- Pd deposited on +2%-strained Pd(100) at 390 K and 0.3 ML/s: PBE hop and exchange barriers with kinetic Monte Carlo share of atoms swapped into the seed layer 0.0 %
- V_O3 (threefold site) adjacent to Ta and Sr in HfO₂ with Δμ(O) = −3 eV: VASP (HSE06 single points, Freysoldt) (remark: Fermi level 2 eV below the conduction edge) energy of formation 2.74 eV
- ThCoSb (No. 62), spin-unpolarized: DFT (r2SCAN) atomic volume 23 Å³/atom
- LaIrZnGe₂ (No. 129): DFT (r2SCAN) E_f -0.8 eV atom⁻¹
- ScNiGa₂ (No. 63): DFT (r2SCAN) magnetic moment per atom 0.0 μB per atom
- TlYO2(NO3)2 (P2/c): r2SCAN+rVV10 E_f -1.2 eV atom⁻¹
- Rb₂CF₆ (No. 121): DFT-PBE E_f -2.2 eV atom⁻¹
- Hf3Ti2Sn3 (P63/mcm): DFT (r2SCAN) atomic volume 20 Å³/atom
- LaPtGeSi₂ (No. 129): DFT (r2SCAN) atomic volume 19 Å³/atom
- Ba₃Dy₄O₉ (No. 155): DFT (r2SCAN) (remark: 4f levels left out) calculated E_g 3.8 eV
- BaAg₂Ge₂ (112) surface (No. 139): DFT (r2SCAN) work function 3.6 eV
- Na₇B₃N₃Cl₇ (No. 25): DFT (r2SCAN) ρ 2.10 g cm⁻³, E_compound − E_competing phases 33 meV atom⁻¹, E_coh 4.33 eV atom⁻¹
- Ge2SiO6 (C2), compare: mixture: RPBE against the same mixture RPBE reaction energy for formation from the competing phases -43 meV atom⁻¹
- CsScH2As2O8 (P-1): DFT (r2SCAN) E_f -1.9 eV atom⁻¹
- AcS (No. 194): r2SCAN+rVV10 E_f -2.3 eV atom⁻¹
- LaInTe₂ (No. 166): r2SCAN+rVV10 E_f -1.2 eV atom⁻¹